Calculated properties

Q: What does optB88-vdW//rev-vdW-DF2 give for the reaction Sc(Me-amd)3* + H* → Sc(Me-amd)2* + HMe-amd* on Al/Sc-terminated Al3Sc(111) precovered with 6.9 H per nm² (2.03 nm² cell, HMe-amd: N,N'-dimethylacetamidine, Me-amd: N,N'-dimethylacetamidinate) (remark: the same calculation in rev-vdW-DF2 missed its lab check on clean surfaces' barriers; the search may have missed a lower arrangement of the layer; the barrier may be too low, as DFT didn't follow the whole path; a lower path may have been missed; only an estimate, as no saddle converged)?
A: The activation energy Ea (reference: reactants adsorbed separately) is 1.34 eV.

Q: What does ωB97M-V with measured sublimation enthalpies and rev-vdW-DF2's formation energy of the solid give for the reaction TaCp(CO)4(g) + 2 SiH3N(CH3)2(g) → TaSi2(s) + 2 CH3NCH2(g) + 5/2 C2H4(g) + 4 CO(g) + 3/2 H2(g) (remark: this method missed its lab check)?
A: The reaction enthalpy ΔH at T = 298 K is 3.10 eV.

Q: What does B3LYP-D4/C-PCM with no outer waters give for Mn(C3H3O4)(H2O)4⁺ (aq) (octahedral, sextet, ligand bound by 2 carboxyl O, protonated at carboxyl O; ligand, in any protonation state: malonate)?
A: The highest ν_harm is 3833 cm^-1.

Task: estimate the LC-ωPBE-D3(BJ)/SMD//B3LYP-D4 with no outer waters and a literature proton hydration energy result for the electrode reaction [Cu(H2PO2)(H2O)5]⁺ + e⁻ ⇄ [Cu(H2PO2)(H2O)2] + 3H2O (aqueous) (ligand, in any protonation state: hypophosphite) (remark: the same calculation in ωB97M-V/SMD missed its lab check; the method's mean absolute error on like measurements is 0.44 V).
Answer: standard redox potential (vs. SHE) 0.68 V

Task: estimate the r²SCAN result for a Ga atom (bonded to 4 O; 4.00 Å from the defect) at interstitial H (charge -1; as H on metal; nearest metals Zn at 1.6 Å, Ga at 1.9 Å, Ga at 2.9 Å, Ga at 2.9 Å and Ga at 3.0 Å) in a-Ga-Zn-O (cation ratio Ga:Zn = 2:1) (remark: such values missed their lab check; a learned potential made the glass; usually not the lowest form at this charge).
Answer: nuclear quadrupole coupling constant C_Q of ⁷¹Ga 20.5 MHz and quadrupole asymmetry parameter η 0.26

Task: estimate the DD-r²SCAN result for the (Hf_Si–Zr_Si) defect complex in quartz (silicon(IV) oxide) (P3221) (ground-state structure at each charge state q) (remark: depends on the cell's size; not checked against measurements).
Answer: relaxation volume in charge state +1 with the Fermi level at the valence band maximum 19.9 Å^3 and Ω_rel for q = +1 with EF at the conduction-band minimum 40.6 Å^3

Task: estimate the ωB97X-D3(BJ) result for the pre-reactive complex for the protonolysis reaction Hf(CH3O)I3 + CH3OH → Hf(CH3O)2I2 + HI in the gas phase (singlet spin state).
Answer: r_H–I (bond formed during the reaction) 2.81 Å and Mayer bond index of the H-I bond that the reaction creates 0.03

Task: estimate the r²SCAN result for an O atom (bonded to 3 Ga; 2.83 Å from the defect) at an O vacancy holding two H (charge +2; as one H on metal and a hydroxyl; the missing O was bonded to 1 In, 1 Ga and 1 Zn; nearest metals Ga at 2.0 Å, In at 2.2 Å, Zn at 2.2 Å, Ga at 3.2 Å and Ga at 3.8 Å) in amorphous In-Ga-Zn-O (In:Ga:Zn = 1:4:1) (remark: such values missed their lab check; a learned potential made the glass).
Answer: C_Q(¹⁷O) 5.42 MHz and quadrupole asymmetry parameter η 0.24

Q: What does LAK on r²SCAN geometries give for a Ga atom (bonded to 4 O; 2.67 Å from the defect) at interstitial H (charge -1; as H on metal; nearest metals Zn at 1.6 Å, Zn at 1.7 Å, Ga at 2.7 Å, Zn at 3.0 Å and Ga at 3.5 Å) in a-Ga-Zn-O (cation ratio Ga:Zn = 1:2) (remark: such values missed their lab check; a learned potential made the glass; usually not the lowest form at this charge; includes a lasting rearrangement of the glass)?
A: The nuclear quadrupole coupling constant C_Q of ⁷¹Ga is 18.9 MHz.

Task: estimate the ωB97X-D3(BJ) result for the gas-phase abstraction Cu(Me-amd) + Cl → Cu(CH3NC(CH2)NCH3) + HCl (Me-amd: N,N'-dimethylacetamidinate).
Answer: activation entropy at 298 K and 1 bar relative to the separated reactants on the doublet surface -113.4 J/(mol K) and vibrational zero-point component of Δ‡H on the doublet PES referenced to the separated reactants -19.4 kJ/mol

Q: What does r²SCAN give for an O atom (bonded to 1 In and 2 Ga; 3.07 Å from the defect) at an O vacancy (charge +2; the missing O was bonded to 2 In and 1 Ga; nearest metals In at 1.9 Å, In at 2.3 Å, Ga at 2.6 Å, Ga at 3.1 Å and In at 3.2 Å) in a-In-Ga-O (cation ratio In:Ga = 1:1) (remark: such values missed their lab check; a learned potential made the glass)?
A: The C_Q(¹⁷O) is 5.82 MHz and the quadrupole asymmetry parameter η is 0.28.

Q: What does BEEF-vdW on rescaled rev-vdW-DF2 geometries give for one Ni atom replacing one Al atom 2.9 Å under the Al-terminated (100) face of NiAl (remark: the same calculation in rev-vdW-DF2 missed its lab check on pure metals; the clean slab may be magnetic)?
A: The Ni-for-Al replacement energy (reference states: ferromagnetic solid for Ni, elemental solid for Al) is 0.77 eV.

Q: What does DD-PBE0 on HSE06 geometries give for the (Ga_Mg–Ti_Mg) defect complex in magnesium monoxide (MgO) (charge 0, spin 1/2, about C2v symmetry, nucleus: O with 4 Mg at 1.90 to 2.15 Å and 1 Ti at 2.05 Å, 2.05 Å from the atom with the most spin, mean of 2 alike) (remark: this charge is never the stable one)?
A: The Fermi contact hyperfine coupling a_iso of ¹⁷O is 20.4 MHz, the uniaxial hyperfine constant b of the oxygen-17 nucleus (A∥ = a + 2b) is 3.13 MHz, the ¹⁷O quadrupole coupling constant is 3.07 MHz and the Voronoi spin population of the atom is 0.005 electrons.

Task: estimate the r²SCAN molecular dynamics result for the recoil ejection of H from the surface of Si(111) with an on-top H monolayer (one per top Si) plus an additional 3.5 HCl per nm² (4.468 eV H recoil perpendicular to and away from the surface, site 0.20 Å below the outermost atom, 1 H–Si surface bond, cell area 1.15 nm², 0 K, one run).
Answer: sphere-integrated magnetic moment on the H after 1.88 fs 0.00 μB, sphere-integrated magnetic moment on the H after 4.04 fs 0.00 μB, sphere-integrated magnetic moment on the H after 6.77 fs 0.23 μB, sphere-integrated magnetic moment on the H after 10.32 fs 0.32 μB and sphere-integrated magnetic moment on the H after 16.21 fs 0.36 μB

Q: What does LAK on r²SCAN geometries give for an O atom (bonded to 3 Ga at 1.84 to 1.86 Å) (the higher in coupling of 2 such) in a-Ga-Zn-O (cation ratio Ga:Zn = 5:1) (quenched sample no. 6, free of defects) (remark: such values missed their lab check; a learned potential made the glass)?
A: The C_Q(¹⁷O) is 5.74 MHz.

Task: estimate the ωB97X-D3(BJ) result for gaseous ScCl3(PMe3) (name: trichloro(trimethylphosphine)scandium).
Answer: Sc Hirshfeld charge 0.43 e, Hirshfeld charge per Cl atom -0.27 e and Hirshfeld charge on the PMe3 ligand 0.39 e

Task: estimate the ωB97X-D3(BJ) result for the reactant complex of the gas-phase reaction CoCp2 + Si(OCH3)(OSiH3)3 → Co(CH3O)Cp + Si(OSiH3)3(cyclo[CHCHCHCHCH]) (doublet; second reactant: a molecular model of a methoxy group; surface modeled: silica).
Answer: cobalt–carbon distance for the bond that the reaction cleaves 2.08 Å, MBO(Co–C) for the bond broken during the reaction 2.20, silicon–oxygen distance for the bond that the reaction cleaves 1.63 Å, MBO(Si–O) for the bond broken during the reaction 1.23, r_Co–O (bond formed during the reaction) 4.31 Å and Mayer bond index of the Co-O bond that the reaction creates 0.00

Q: What does r²SCAN give for an O atom (bonded to 2 In, 1 Ga and 1 Zn; 3.53 Å from the defect) at an O vacancy with one H 3.5 Å away (charge -1; as H on metal; the missing O was bonded to 1 In and 3 Zn; the metals nearest to the vacant site are In at 1.6 Å, In at 1.8 Å, Zn at 2.0 Å, Zn at 3.6 Å and In at 3.9 Å) in amorphous InGaZnO4 (cooled at 270 K/ps) (remark: such values missed their lab check; a learned potential made the glass; metals trap two of the electrons, and in HSE06 such forms are almost never as stable as charge +1; includes a lasting rearrangement of the glass)?
A: The C_Q(¹⁷O) is -3.69 MHz and the quadrupole asymmetry parameter η is 0.40.

Task: estimate the HSE06-D3(BJ)//r²SCAN+rVV10 result for the reaction Ge(acac)* + Hacac(g) → Ge(acac)2* + H* (on O) at a top Ge atom (originally bonded to 5 O) on (110)-oriented rutile GeO2 with a bare surface (simulation cell with a 1.43 nm² cross-section parallel to the surface) (remark: not checked against measurements; a state may be metastable; sensitive to the slab's thickness).
Answer: reaction energy of ligand uptake 0.25 eV

Task: estimate the DD-PBE0 on HSE06 geometries result for C on O's site next to Nb on Hf's site in monoclinic HfO2 (P21/c) (charge -2, spin 1/2, on the O site with 4 Hf at a mean 2.20 Å, about C1 symmetry).
Answer: total carbon spin population 0.00 electrons, total hafnium spin population 0.07 electrons, total niobium spin population 0.74 electrons and total oxygen spin population 0.18 electrons

Task: estimate the r²SCAN on HSE06 geometries result for Os_Zn in zinc monoxide (ZnO) (charge +1, spin 3/2, about Cs symmetry, nucleus: O with 3 Zn at 2.00 to 2.03 Å and 1 Os at 2.09 Å, 2.09 Å from the atom with the most spin) (remark: the ground state is unsure; in a test radical the isotropic part was over 25% off the all-electron value).
Answer: Fermi contact hyperfine coupling a_iso of ¹⁷O -2.27 MHz and uniaxial hyperfine constant b of the oxygen-17 nucleus (A∥ = a + 2b) -2.46 MHz

Task: estimate the optB88-vdW//rev-vdW-DF2 result for CCOH adsorbed on Al/Ru-terminated RuAl(110) (remark: the same calculation in rev-vdW-DF2 missed its lab check).
Answer: formation energy referenced to gas-phase CH4, H2O and H2 3.04 eV

Task: estimate the HISS result for N on Si's site with added H near the interface of Si3N4 on Si(001) (2.1 Å into the Si from interface 1) (remark: one site in one model; includes a wider rearrangement of the stack; its depth differs with its charge; not checked against measurements).
Answer: E_bind of H (isolated-atom reference, positive = stable against loss of the atom), same charge -1 with and without the atom 3.08 eV

Task: estimate the DD-PBE0 on HSE06 geometries result for the (Sc_Si–C_i) defect complex in 4H-carborundum (P63mc) (4H polytype, charge 0, spin 1/2, on the quasi-cubic site of Si, about Cs symmetry, nucleus: Si with 4 C at 1.75 to 1.86 Å, 2.82 Å from the atom with the most spin) (remark: the isotropic part lacks core polarization).
Answer: isotropic part of the ²⁹Si hyperfine tensor -80.4 MHz and axial component b of the ²⁹Si hyperfine tensor (A∥ = a + 2b) -12.4 MHz

Task: estimate the ωB97M-V/SMD//B3LYP-D4 result for the aqueous cleavage of the Ge-O bond of Ge(OH)3-OSiH3 (a cluster model of SiGe's oxide) by OH⁻ (4 further explicit waters, etchant at 1 mol/L, associative path) (remark: this method missed its lab check; in ωB97M-V/SMD it lies below a neighboring minimum, so is no barrier from that side).
Answer: ΔG‡(TS2, H transfer) measured from the separated reactants at 25 °C 6.2 kJ/mol

Task: estimate the r²SCAN result for C GB diffusion in bcc Mo (along the Σ3(111)[1-10] STGB) (remark: this method missed its lab check).
Answer: activation energy for diffusion along [1-10] (including any defect formation energy) 1.93 eV, activation energy for diffusion along [11-2] (including any defect formation energy) 1.97 eV, activation energy in the easiest direction minus the bulk value 0.61 eV and ΔQ + E_seg for the direction of lowest activation energy, with ΔQ = Qgb − Q_bulk -1.82 eV

Task: estimate the RPBE result for Sn at the Σ3 symmetric tilt boundary with (112) boundary plane and [1-10] tilt axis in fcc Ir (one impurity atom per 0.72 nm²) (remark: the same calculation in r2SCAN missed its lab check).
Answer: segregation energy at the most stable site, relative to a substitutional site in bulk Ir (negative = favorable segregation) -0.58 eV

Task: estimate the harmonic transition-state theory on rev-vdW-DF2 result for the H2O(a) + Cl(a) → HCl(a) + OH(a) step on the Si termination of HfSi(210) (axis lengths b < c < a) (remark: this method missed its lab check on barriers; freeing the products takes more than this barrier; no saddle was found on the path; a reactant or product has no intact minimum).
Answer: log10 of the site-normalized forward rate constant in s⁻¹ at unit coverages, 200 °C 2.9, log10 of the site-normalized forward rate constant in s⁻¹ at unit coverages, 300 °C 4.9 and log10 of the site-normalized forward rate constant in s⁻¹ at unit coverages, 400 °C 6.3

Q: What does HSE06 give for the (B_Al–S_N) defect complex in aluminium nitride (AlN) (ground-state structure at each charge state q) (remark: not checked against measurements)?
A: The lowest eigenvalue of the elastic dipole tensor in charge state +1, with the Fermi level at the VBM (positive for lattice expansion) is -3.4 eV, the second-largest principal value of the elastic dipole tensor Pij at q = +1 with the Fermi level at the valence band edge (positive sign for expansion) is 1.7 eV and the largest eigenvalue of the defect force-dipole tensor at charge +1, with the Fermi level at the valence band edge (positive when the defect expands the lattice) is 8.3 eV.

Task: estimate the rev-vdW-DF2 result for parallel bilayer GaSe sliding from the AbbA BccB to the AbbA CaaC configuration (εxx = εyy = +2%, atomic planes listed from the bottom, A/B/C for anions and a/b/c for cations) (remark: not checked against measurements; sensitive to the choice of valence shells).
Answer: line energy of a shear domain wall in the Frenkel-Kontorova model 0.665 eV/nm, energy per unit length of a tensile strain soliton (FK model) 1.042 eV/nm and FK-model width of a tensile domain boundary 6.20 nm

Task: estimate the HSE06//r²SCAN+rVV10 result for one carbon atom adsorbed on a 1T-phase SnS2 monolayer (remark: the same calculation in r2SCAN+rVV10 missed its lab check on barriers; the adatom is metastable, as it's lower once it enters or rearranges the surface; it may sink or react before it hops; the program warned about an electronic state; may depend on the cell and k-mesh; assumes that the spin changes freely along the path).
Answer: hopping diffusion barrier E_hop along the lowest-barrier direction 1.517 eV

Task: estimate the harmonic transition-state theory on optB88-vdW//rev-vdW-DF2 result for the reaction SiHN(C(CH3)(NCH(CH3)2))(CH(CH3)2)* → SiN(C(CH3)(NCH(CH3)2))(CH(CH3)2)* + H* on Ni/Si-terminated NiSi(010) (axes b < a < c) (remark: the same calculation in rev-vdW-DF2 missed its lab check on barriers).
Answer: log₁₀ of the forward rate constant kf (s⁻¹) at 200 °C 7.6, log₁₀ of the forward rate constant kf (s⁻¹) at 300 °C 8.6 and log₁₀ of the forward rate constant kf (s⁻¹) at 400 °C 9.3